PBEsol predicts that orthorhombic titanium carbide (Ti3C) (space group Immm, No. 71) has an average DOS within approximately ±0.2 eV of the Fermi level of 0.949 states/eV per atom and an avg. Fermi velocity vF of 2.259 10⁵ m/s.

AM05 predicts that tetragonal intermetallic BaMg2Au2 (space group I4/mmm, No. 139) has an average DOS within approximately ±0.2 eV of the Fermi level of 0.482 states/eV per atom.

SG4 predicts that tetragonal intermetallic Zn3AgCu2 (space group P4/mmm, No. 123) has an average DOS within approximately ±0.2 eV of the Fermi level of 0.252 states/eV per atom.

r2SCAN predicts that tetragonal intermetallic NbCoGa2 (space group P4/mmm, No. 123) ([100] axis strained uniaxially by -3%) has an average DOS within approximately ±0.2 eV of the Fermi level of 0.408 states/eV per atom, an avg. Fermi velocity vF of 4.805 10⁵ m/s, a spin polarization P close to the Fermi level of -0.01 %, a maximum local spin moment of 0.790 μB, a strain energy of 8.224 meV atom⁻¹ and a stress along the uniaxial loading direction (positive for tension) of -6.404 GPa.

HSE06 gives rhombohedral cobalt silicide (Co3Si2) (space group R-3m, No. 166) (in the Co3Ge2 lattice) an average DOS within approximately ±0.2 eV of the Fermi level of 0.436 states/eV per atom, a spin polarization P close to the Fermi level of -33.12 % and a maximum local spin moment of 1.891 μB.

LDA gives rhombohedral scandium tin oxide (ScSnO2) (space group R-3m, No. 166) (in the InSnO2 lattice) an average DOS within approximately ±0.2 eV of the Fermi level of 0.113 states/eV per atom.

HSE06 predicts that orthorhombic tungsten indium oxide (WInO4) (space group Cmmm, No. 65) (under biaxial strain of +1% in the (001) plane) (remark: doubtful: the k-mesh, or the interpolation on it, may be too coarse) has an average DOS within approximately ±0.2 eV of the Fermi level of 0.087 states/eV per atom.

r2SCAN+SOC predicts that monoclinic ordered Ta0.25Nb0.75B (space group Cm, No. 8) has an average DOS within approximately ±0.2 eV of the Fermi level of 0.236 states/eV per atom.